Cu2SbAsS8 (C2) by r2SCAN+D3(BJ)-ATM+SOC → calculated smallest direct gap 1.100 eV
gahnite (ZnAl2O4), under uniaxial strain of -1.5% in the [110] direction by TPSSh → calculated smallest direct gap 5.187 eV
MgSe (R3m), under uniaxial strain of +3% in the [1-100] direction by HSE06 → calculated smallest direct gap 3.511 eV [experiment: unstrained MgSe (zinc blende, F-43m): band gap 4.05 eV (300 K)]
In2Ge2O7 (C2/m), constrained to the Y2Ge2O7 lattice by PBEsol → calculated smallest direct gap 1.344 eV [experiment: unstrained In2Ge2O7 (C2/m): band gap 4.43 eV]